Computed values

We ran vdW-DF-C09 on NaGaS₂ (P-3m1, no. 164) and found that its atomic volume is 19 A^3/atom.